According to HISS, V_O in a-In-Ga-Zn-O (In:Ga:Zn = 2:3:1) (Fermi energy at EC, chemical potential set by ½O2) (remark: a learned potential made the glass; not checked against measurements) has a standard deviation over samples of the formation energy at the most stable site (charge +2) of 0.27 eV and a standard deviation over samples of the formation energy at the most stable site (charge 0) of 0.21 eV.
At the HISS level, hydrogen interstitial defect in amorphous In-Ga-Zn oxide of metal composition In:Ga:Zn = 2:1:3 (Fermi energy at EC, chemical potential set by ½H2) (remark: a learned potential made the glass; not checked against measurements) shows a standard deviation over samples of the formation energy at the most stable site (charge +1) of 0.16 eV and a standard deviation over samples of the formation energy at the most stable site (charge -1, counting only the hydride at -1) of 0.16 eV.
According to HISS, an O vacancy in amorphous Ga-Zn oxide (Ga:Zn = 1:2) (Fermi level at the conduction band minimum, against ½O2) (remark: a learned potential made the glass; not checked against measurements) has a standard deviation over samples of the formation energy at the most stable site (charge +2) of 0.40 eV and a standard deviation over samples of the formation energy at the most stable site (charge 0) of 0.17 eV.
At the DD-PBE0 level, V_O in a-In-Ga-Zn-O (In:Ga:Zn = 3:2:1) (Fermi energy at EC, chemical potential set by ½O2) (remark: a learned potential made the glass; not checked against measurements) shows a standard deviation over samples of the formation energy at the most stable site (charge +2) of 0.24 eV and a standard deviation over samples of the formation energy at the most stable site (charge 0) of 0.36 eV.
According to hybrid DFT (HSE06), an O vacancy in amorphous In-Zn oxide (In:Zn = 1:3) (Fermi level at the conduction band minimum, against ½O2) (remark: a learned potential made the glass; not checked against measurements) has a standard deviation over samples of the formation energy at the most stable site (charge +2) of 0.35 eV and a standard deviation over samples of the formation energy at the most stable site (charge 0) of 0.31 eV.
At the DD-PBE0 level, O vacancy in amorphous In–Ga–O with a cation ratio In:Ga of 3:1 (Fermi energy at EC, chemical potential set by ½O2) (remark: a learned potential made the glass; not checked against measurements) shows a standard deviation over samples of the formation energy at the most stable site (charge +2) of 0.24 eV and a standard deviation over samples of the formation energy at the most stable site (charge 0) of 0.12 eV.
At the HSE06 (relaxed in HSE06) level, an O vacancy in amorphous In-Ga-Zn oxide (In:Ga:Zn = 2:1:1) (Fermi level at the conduction band minimum, against ½O2) (remark: a learned potential made the glass; not checked against measurements) shows a standard deviation over samples of the formation energy at the most stable site (charge +2) of 0.13 eV and a standard deviation over samples of the formation energy at the most stable site (charge 0) of 0.26 eV.
According to DD-PBE0, interstitial H in non-crystalline In-Zn oxide of metal ratio In:Zn = 1:2 (Fermi energy at EC, chemical potential set by ½H2) (remark: a learned potential made the glass; not checked against measurements) has a standard deviation over samples of the formation energy at the most stable site (charge +1) of 0.14 eV and a standard deviation over samples of the formation energy at the most stable site (charge -1, counting only the hydride at -1) of 0.13 eV.
At the hybrid DFT (HSE06) level, an O vacancy in amorphous In-Ga oxide (In:Ga = 2:1) (Fermi level at the conduction band minimum, against ½O2) (remark: a learned potential made the glass; not checked against measurements) shows a standard deviation over samples of the formation energy at the most stable site (charge +2) of 0.23 eV and a standard deviation over samples of the formation energy at the most stable site (charge 0) of 0.28 eV.